- Hf2ZrVS8 [P2/m], substitutional Cl on the S site (next to 2 Hf and 1 V), 1 in 16: r2SCAN+D3(BJ) lattice parameter a 6.210 Å, lattice parameter b 3.585 Å, c 11.64 Å, average nearest-neighbor distance at the 3-coordinate dopant site 2.618 Å, per-atom volume change ΔV/V0 1.378 %
- Ba2PoMnO6 [Fm-3m]: DFT (PBEsol) (remark: not the ground state) reciprocal of the direction-averaged inverse hole effective mass 0.274 m_0, G_VRH 81.38 GPa, Hill Young's modulus EH 206.9 GPa, c11 284.3 GPa, c12 84.01 GPa, c44 70.82 GPa
- Sr2TcO4 [I4/mmm], (001) face, 6.4 Å film: r2SCAN+rVV10 density of electronic states g(E) within roughly 0.2 eV on either side of the Fermi level 0.344 states/eV per atom
- PtSbAs [P2_1/c], (001) face, 6.3 Å film: DFT-LDA (remark: doubtful: it includes the strain energy of another functional's geometry) E_surf 1.05 J/m2
- Te4O9 [R-3], substitutional Ti on the Te site (6-fold site), 1 in 8: r2SCAN+rVV10 lattice parameter a 9.355 Å, c 13.96 Å, per-atom volume change ΔV/V0 -2.420 %
- Ti2AlN [P63/mmc], Mg substituting for Al, 1 in 8: r2SCAN+SOC density of electronic states g(E) within roughly 0.4 eV on either side of the Fermi level 0.441 states/eV per atom
- Hf2STe3 [P-3m1]: r2SCAN+D3(BJ) G_VRH 19.24 GPa, Hill Young's modulus EH 46.75 GPa, c11 88.39 GPa, c12 16.09 GPa, c13 8.88 GPa, c33 31.85 GPa
- Zr2InAl [Pmmm]: PET-OMat-S (machine-learned potential) B0 95 GPa
- kesterite-type copper zinc tin sulphide: HSE06 hybrid DFT calculated maximum bandgap in the neighbourhood of the Fermi energy 1.358 eV, calculated energy of the lowest unoccupied state relative to the highest occupied state 1.358 eV
- MgAl2GeN4 [I-42m], (100) face, 11.3 Å film: HSE06 hybrid DFT calculated electronic band gap 0.90 eV
- Au4InSn2 [Pbam]: DFT-LDA (remark: doubtful: it includes the strain energy of another functional's geometry) formation energy -0.10 eV atom⁻¹
- HfTi3Bi2P2 [P3m1]: DFT (PBEsol) (remark: without LO-TO splitting) highest Γ-point phonon frequency 413 cm⁻¹
- Au3In4 [C2/m], neutral In vacancy (6-fold site), 28-atom cell: HSE06 hybrid DFT density of electronic states g(E) within roughly 0.4 eV on either side of the Fermi level 0.344 states/eV per atom
- HfPt4S2Se8, substitutional Br on the Se site (site 6 of 8) in a sheet, 1 in 16: HSE06 hybrid DFT (remark: doubtful: the cells may differ in a second way, such as a distortion that only some of them made, so their differences needn't come from the stated change) energy of substitution 0.86 eV
- ZrInAl2 [I-4m2]: DFT (PBEsol) average volume per atom 18.7 Å^3/atom
- Sr2LuWO6 [C2/m], neutral Sr interstitial, 30-atom cell: r2SCAN meta-GGA max. displacement of host atoms 1.357 Å
- BiGaSe3 [P2_1/m], (010) face, 7.8 Å film: HSE06 hybrid DFT (remark: doubtful: the cells may differ in a second way, such as a distortion that only some of them made, so their differences needn't come from the stated change) conduction band minimum below the vacuum level 3.73 eV
- Pd4AuZn5 [P4/mmm]: PET-OMat-S (machine-learned potential) c44 58.12 GPa, Poisson's ratio νH in the Hill approximation 0.368, vL (polycrystal) 4.126 km/s, shear sound speed (polycrystalline) 1.886 km/s, Debye temperature derived from elastic moduli 257.6 K
- CoPdGe2Si2 [R3m], (11-20) face, 4.0 Å film: DFT (PBEsol) workfunction 4.56 eV
- NbTi5Si6 [Immm], substitutional As on the Si site (site 1 of 3), 1 in 12: r2SCAN meta-GGA energy of substitution 0.00 eV
- La5Y3Sb8 [R-3m], substitutional Hf on the Y site, 1 in 6: r2SCAN+SOC calculated energy of the lowest unoccupied state relative to the highest occupied state 0.000 eV
- VPd3 [Pm-3m], substitutional K on the vanadium site, 1 in 8: HSEsol density of electronic states g(E) within roughly 0.4 eV on either side of the Fermi level 0.613 states/eV per atom, spin polarization ratio near the Fermi energy 40.58 %, cell spin magnetic moment 11.68 μB, max. atomic spin moment ms 2.050 μB
- PdPtF8 [Imm2]: HSE06 hybrid DFT formation energy -1.27 eV atom⁻¹
- Pb4STeSe2 [P2_1/m]: DFT (PBEsol) (remark: doubtful: the gap is so narrow that the bands may be inverted) effective mass of electrons 0.11 m_0
- Sr2B2S5 [P1], substitutional K on the Sr site (8-fold site), 1 in 8: r2SCAN meta-GGA energy of substitution 3.53 eV
- CaAuInGa [Cmc2_1]: DFT-LDA (remark: doubtful: it includes the strain energy of another functional's geometry) formation energy -0.62 eV atom⁻¹
- Ag2PdO2 [Immm], (010) surface, 6.7 Å film: SevenNet-0 (machine-learned potential) E_surf 0.55 J/m2
- Sr4SbBr5 [C2/m], (010) face, 6.9 Å film: r2SCAN meta-GGA calculated electronic band gap 0.68 eV
- V2Al3 [P4_132], (001) face, 11.6 Å film: DFT (PBEsol) E_surf 1.83 J/m2
- SrYAu2Zn2 [P-3m1]: PET-OMAD-S (machine-learned potential) B0 60 GPa
- WCr [Imma], (001) face, 8.5 Å film: r2SCAN meta-GGA density of electronic states g(E) within roughly 0.2 eV on either side of the Fermi level 0.864 states/eV per atom
- Y7Co2Te2 [Imm2], Se substituting for Te (8-fold site), 1 in 6: r2SCAN+rVV10+SOC (remark: doubtful: it includes the strain energy of another functional's geometry) energy of substitution -0.67 eV